Computed values

crystal & case & theory & remark & emission linewidth at 300 K for hole capture by the -2 charge state [eV] \\
\hline
4H-SiC & Ni_{Si} defect, site 2b, first coordination shell 4 × C, average site–C distance 1.89 Å & DD-RSH-CAM & this method missed its lab check on levels & 0.44 \\